DFT results

bare W(110) versus amorphous Si3N4 with 4.3 NH2 and 4.3 NH per nm², initial uptake of tetraisopropoxohafnium after the inhibitor (dimethylamino)trimethylsilane (100 Pa; a full layer wherever it stays), precursor at 10 Pa | transition-state theory on rev-vdW-DF2//r2SCAN+rVV10 (no better than guessing on published processes) (remark: this method missed its lab check on sticking probabilities; first steps on ideal surfaces, not a film's selectivity; one patch of a glass that a learned potential made; the slab has a lower form; this approach missed its lab check on selectivity; uptake on W(110) may be too high) | log10 of the uptake rate on W(110) over that on Si3N4 (150 °C) -16.4 | log10 of the uptake rate on W(110) over that on Si3N4 (250 °C) -13.8 | log10 of the uptake rate on W(110) over that on Si3N4 (350 °C) -11.6